{"compound": "silicon", "system": "substitutional Sn dopant adjacent to the Na interstitial, charge +1, atom: Na with 9 Si at 2.51 to 2.80 Å and 1 Sn at 2.83 Å, part of the defect", "method": "PBEsol ΔSCF on r²SCAN geometries", "remark": "such values missed their lab check, which had only other elements; one k-point can split like atoms by about 0.3 eV", "Na 1s core-level shift with respect to the sodium interstitial in the +1 charge state [eV]": 0.01}